DFT results

Sr3AlO4F (I4/mcm), (101)-oriented surface, terminated by a half-occupied layer of O2F, with Sr, O, SrAl, O, Sr, O2F and Sr beneath, from the bulk band edges; DFT-r2SCAN; conduction band minimum below the vacuum level 0.2 eV
ordered Mg0.75Zn0.25O (Pmmm), (010)-oriented surface, MgZnO2-terminated, with Mg2O2 beneath, from the bulk band edges; DFT-r2SCAN; conduction band minimum below the vacuum level 1.3 eV
Cu2CdSiTe2Se2 (Fmm2), (113)-oriented surface, Cu-terminated, with Se beneath, from the bulk band edges; r2SCAN+rVV10; conduction band minimum below the vacuum level 4.4 eV
Ag3MnSc3S8 (R-3m), (01-12)-oriented surface, terminated by S (out of AgMnScS4), with S beneath, from the bulk band edges; DFT-HSE06; conduction band minimum below the vacuum level 5.4 eV
CsTh2(PO4)3 (C2/c), (110)-oriented surface, terminated by O (out of PO), with 2 O, Cs, P (out of PO) and O beneath, from the bulk band edges; DFT-HSE06; conduction band minimum below the vacuum level 1.6 eV
K2Te3 (Pnma), (100) surface, ending in Te over K2Te, from the bulk band edges; r2SCAN+rVV10; conduction band minimum below the vacuum level 4.1 eV
Li3NbO4 (I-43m), (100)-oriented surface, Li3O3-terminated, with NbO beneath, from the bulk band edges; DFT-r2SCAN; conduction band minimum below the vacuum level 2.1 eV
CaCu2F9 (P321), (01-12)-oriented surface, CuF2-terminated, with F beneath, from the bulk band edges; DFT-HSE06 (remark: The electron affinity lies outside the usual range, so it may be wrong); conduction band minimum below the vacuum level 9.2 eV
YCo(CN)6 (P6_3/mmc), (0001)-oriented surface, terminated by a half-occupied layer of Co, with 3 C beneath, from the bulk band edges; DFT-r2SCAN; conduction band minimum below the vacuum level 2.8 eV
CaP4O11 (P21/c), (001) surface, ending in half a plane of O over half a plane of O and 2 O, from the bulk band edges; DFT-HSE06; conduction band minimum below the vacuum level 2.4 eV
BiSc2IrO8 (Cmmm), (100) surface, ending in O over O, from the bulk band edges; DFT-r2SCAN; conduction band minimum below the vacuum level 5.9 eV
beta-FeSO4, (110)-oriented surface, O-terminated, with O beneath, from the bulk band edges; r2SCAN+U; conduction band minimum below the vacuum level 3.6 eV